* 3C-CSi [F4̄3m], Cu at the Si position, spin magnetic moments of 3 and 2 μB in charge states 0 and -1, respectively: HISS (remark: the spin is unsure; such barriers missed their lab check, and real ones can be far lower) Marcus-theory energy barrier to electron capture, initial charge 0 0.55 eV, classical hole capture barrier at charge -1 from the configuration coordinate diagram 1.56 eV, activation barrier for capture of a hole at charge -1, Marcus model 1.51 eV
* transition state in the aqueous cleavage of the Ge-Si bond of GeH3-SiH3 (a cluster model of SiGe) by HF with H3O⁺, 3 further explicit waters, etchant at 1 mol/L, its parts already together, direct path with no adduct; at this point: Ge-F forms, Ge-Si breaks and 3 H transfers: ωB97M-V/SMD//B3LYP-D4 Ge-Si WBO (bond to leaving group) 0.31, partial charge on the central Ge from IAO population analysis 0.73 e, leaving-silicon IAO charge 0.02 e, Wiberg bond index of the forming Ge–F bond 0.42
* fluorinated beta-Ga₂O₃(010), 11.6 F/nm², ligand transfer F* + SiF3Cl → Cl* + SiF4, which hands Cl to a top Ga atom (originally bonded to 3 F and 2 O), 1.37 nm² supercell: r2SCAN+rVV10 (remark: this method missed its lab check on barriers; a more strongly bound state lies off this path; includes a rearrangement after desorption; the barrier may be largely the molecule's release from another site; the surface is metastable, as it has a lower form) maximum energy climb along the path through desorption, from any state to a later one 0.47 eV
* interstitial H near the interface of Si₃N₄ on the polar faces of GaN, depth 2.5 Å in GaN from interface 2 (N-polar (0001̄) GaN/Si₃N₄), q = +1: bonded to 1 N, q = -1: bonded to 2 Ga: HSE06 (remark: one site in one model; this method missed its lab check) ε(+1/-1) − E_VBM, GaN 3.08 eV, energy from the +1/-1 defect transition level up to the GaN CBM 0.13 eV, Fermi level above the amorphous Si₃N₄ VBM at which charge states +1 and -1 have equal formation energy 2.82 eV, depth of the (+1/-1) defect level below the conduction band edge of amorphous Si₃N₄ 1.63 eV
* In-Zn-O in the amorphous phase (In:Zn at. ratio 1:3), Zn atom (neighbours O at 1.94, 1.97 and 2.20 Å; H at 1.61 Å; nearest metal Zn at 2.76 Å; 1.61 Å from the defect) at interstitial H (charge -1; as H on metal; nearest metals Zn at 1.6 Å, In at 1.9 Å, Zn at 2.7 Å, Zn at 3.0 Å and Zn at 3.1 Å): LAK ΔSCF on r2SCAN geometries (remark: not checked against measurements; a learned potential made the glass; usually not the lowest form at this charge; without the cell's charged background, about 0.2 eV higher per unit of positive charge) Zn 2p core-level shift (CLS) from the mean Zn binding energy in the pristine film 0.33 eV
* (0001)-oriented wurtzite AlN between shorted (001)-oriented nickel electrodes, thickness = 8 cation planes, misfit strain applied to the fcc Ni electrodes, abrupt interfaces and a single domain assumed: LDA on r2SCAN+rVV10 geometries (remark: the same calculation in r2SCAN+rVV10 missed its lab check; the electrode is strained by up to 5.8%; includes any change in the interface's bonding) n-type SBH difference between polarization states (away from minus toward the electrode) -0.08 eV
* HfF4(100), ligand transfer F* + Ti(NMe2)4 → NMe2* + TiF(NMe2)3, which hands NMe2 to a top Hf atom (originally bonded to 6 F), 1.52 nm² cell: HSE06-D3(BJ)//r2SCAN+rVV10 (remark: not checked against measurements) initial-state adsorption energy E_ads (negative values indicate binding) -1.83 eV, energy of the separated products relative to the separated reactants -0.52 eV, reaction energy to the adsorbed products, referenced to the separated reactants, excluding desorption -1.86 eV, desorption energy of the product molecule 1.34 eV
* HF* + O* -> OH* + F* step on the Ir(100) slab: harmonic transition-state theory on r2SCAN+rVV10//rev-vdW-DF2 (remark: the same calculation in rev-vdW-DF2 missed its lab check on barriers; no saddle was found on the path) log10 k_fwd (s⁻¹ per site, unit coverages) at 200 °C 11.5, log10 k_fwd (s⁻¹ per site, unit coverages) at 300 °C 11.6, log10 k_fwd (s⁻¹ per site, unit coverages) at 400 °C 11.6